First-principles data

compound, case, method, remark, result
amorphous SiO2 with 1.4 free OH per nm², "etch step (*O)3Si(OH) + HCl(g) → (*O)2SiCl(OH) + *OH (HCl breaking the Si-O back bond), at the Si that starts bonded to O at 1.62, O at 1.63, O at 1.65 and O at 1.66 Å, whose 1.66 Å bond breaks, 1.45 nm² cell", r2SCAN+rVV10, "one patch of a glass that a learned potential made; one site of one small amorphous model; the surface is metastable, as it has a lower form", "out-of-plane dipole change per cell with the reaction products still adsorbed (relative to the surface before reaction, positive outwards) 0.03 e Å"
"slab of Si0.5Ge0.5(100) with OH and H bonded to the Si and Ge atoms of each dimer, respectively, on alternating sides of the row", "etch step (*Ge)2(*GeH)Si(OH) + HCl(g) → (*Ge)2SiCl(OH) + *GeH2 (HCl breaking the Si-Ge dimer bond), Si site with initial bond lengths Si-O 1.66 Å and Si-Ge 2.39, 2.39, 2.46 Å, breaking the 2.46 Å bond, 1.22 nm² cell", r2SCAN+rVV10, one random arrangement of the alloy, "Δμ per cell along the outward normal (final minus initial surface, any gaseous product removed) -0.08 e Å"
"germanium (100)-(2×1) surface whose dimers each carry one OH and one H, with OH always on the same side of the row", "etch step (*Ge)2(*GeH)Ge(OH) + H2O(g) + H2O(g) → (*Ge)(*GeH)Ge(OH)2 + *GeH + H2O(g) (H2O breaking the Ge-Ge back bond, with a second H2O as the proton's relay), the Ge whose 2.45 Å bond is severed, initially bonded to O (1.80 Å) and Ge (2.44, 2.45, 2.52 Å), simulation cell of 1.28 nm²", r2SCAN+rVV10, -, "dipole change Δμ per cell along the outward surface normal (TS minus starting surface) 0.21 e Å; Δμ per cell along the outward normal (final minus initial surface, any gaseous product removed) -0.02 e Å"
"Si(100)-(2×1), with one F on each dimer atom", "etch step (*Si)2SnF2 → the surface without it + SnF2(g) (SnF2 leaving; once the site has reacted with 1 F2; Sn in place of the reacting Si atom), 1.18 nm² cell", r2SCAN+rVV10, -, "Δμ per cell along the outward normal (final minus initial surface, any gaseous product removed) 0.26 e Å"